Task: estimate the LAK on r2SCAN geometries result for an In atom (bonded to 5 O; 3.92 Å from the defect) at interstitial H (charge -1; as H on metal; nearest metals In at 1.9 Å, In at 2.0 Å, In at 2.2 Å, In at 3.0 Å and Zn at 3.3 Å) in amorphous In-Zn oxide (In:Zn = 2:1) (remark: such values missed their lab check, which had only other elements; a learned potential made the glass; usually not the lowest form at this charge; includes a lasting rearrangement of the glass).
Answer: ¹¹⁵In C_Q 183 MHz

Q: What does HSE06 on r2SCAN geometries give for an In atom (bonded to 6 O; 4.00 Å from the defect) at interstitial H (charge -1; as a hydroxyl; nearest metals In at 2.5 Å, In at 2.6 Å, In at 2.8 Å, In at 3.0 Å and In at 3.3 Å) in amorphous In-Ga-O with In:Ga = 3:1 (remark: such values missed their lab check, which had only other elements; a learned potential made the glass; it may ionize in a larger cell; metals trap two of the electrons, and in HSE06 such forms are almost never as stable as charge +1)?
A: The ¹¹⁵In C_Q is -132 MHz.

Task: estimate the HSE06 on r2SCAN geometries result for an In atom (bonded to 5 O at 2.07 to 2.29 Å) in amorphous In-Ga-Zn oxide (In:Ga:Zn = 3:2:1) (defect-free, quenched sample 4) (remark: such values missed their lab check, which had only other elements; a learned potential made the glass).
Answer: ¹¹⁵In C_Q 156 MHz

Q: What does r2SCAN meta-GGA give for an In atom (with a share of the trapped electrons; neighbours O at 2.10, 2.18, 2.21 and 2.39 Å; nearest metal In at 2.92 Å; 1.88 Å from the defect) at an O vacancy (charge 0; the missing O was bonded to 4 In; nearest metals In at 1.9 Å, In at 2.2 Å, In at 2.3 Å, In at 2.7 Å and In at 3.9 Å) in non-crystalline In–Ga–Zn oxide with [In]:[Ga]:[Zn] = 4:1:1 (remark: such values missed their lab check, which had only other elements; a learned potential made the glass; the sign means little, as η is near 1)?
A: The ¹¹⁵In C_Q is 169 MHz and the η (EFG) is 0.95.

Task: estimate the r2SCAN meta-GGA result for an In atom (bonded to 6 O; 3.56 Å from the defect) at interstitial H (charge -1; as H on metal; nearest metals In at 1.8 Å, Zn at 2.7 Å, In at 2.9 Å, In at 3.3 Å and Ga at 3.3 Å) in amorphous In-Ga-Zn oxide (In:Ga:Zn = 10:1:1) (remark: such values missed their lab check, which had only other elements; a learned potential made the glass; the structure isn't a minimum in HSE06; usually not the lowest form at this charge).
Answer: ¹¹⁵In C_Q -232 MHz and η (EFG) 0.49

Q: What does r2SCAN meta-GGA give for an In atom (bonded to 5 O at 2.09 to 2.21 Å) in amorphous In-Ga-O with In:Ga = 1:1 (defect-free quenched configuration #5) (remark: such values missed their lab check, which had only other elements; a learned potential made the glass)?
A: The ¹¹⁵In C_Q is 84 MHz and the η (EFG) is 0.74.

Q: What does HSE06 on r2SCAN geometries give for an In atom (bonded to 5 O at 2.06 to 2.27 Å) in amorphous In-Ga-O with In:Ga = 2:1 (defect-free quenched configuration #5) (remark: such values missed their lab check, which had only other elements; a learned potential made the glass)?
A: The ¹¹⁵In C_Q is 124 MHz.

Task: estimate the r2SCAN meta-GGA result for an In atom (bonded to 5 O and 1 H; to 5 O without the defect; 2.02 Å from the defect) at an O vacancy holding one H (charge +1; as H on metal; the missing O was bonded to 4 In; nearest metals In at 2.3 Å, In at 2.4 Å, In at 2.5 Å, In at 2.5 Å and In at 3.0 Å) in In2O3 in the amorphous state (remark: such values missed their lab check, which had only other elements; a learned potential made the glass; the sign means little, as η is near 1).
Answer: ¹¹⁵In C_Q -97 MHz and η (EFG) 0.92

Q: What does LAK on r2SCAN geometries give for an In atom (bonded to 6 O; 3.87 Å from the defect) at an O vacancy (charge +2; the missing O was bonded to 3 In; nearest metals In at 1.9 Å, In at 2.0 Å, In at 2.2 Å, In at 3.7 Å and In at 3.9 Å) in amorphous In-Zn-O with In:Zn = 5:1 (remark: such values missed their lab check, which had only other elements; a learned potential made the glass)?
A: The ¹¹⁵In C_Q is -256 MHz.

Task: estimate the LAK on r2SCAN geometries result for an In atom (bonded to 6 O; 3.48 Å from the defect) at an O vacancy (charge +2; the missing O was bonded to 3 In and 1 Zn; nearest metals In at 2.5 Å, In at 2.6 Å, Zn at 2.7 Å, In at 2.9 Å and In at 3.4 Å) in amorphous In-Ga-Zn oxide (In:Ga:Zn = 3:1:1) (remark: such values missed their lab check, which had only other elements; a learned potential made the glass; the sign means little, as η is near 1).
Answer: ¹¹⁵In C_Q -145 MHz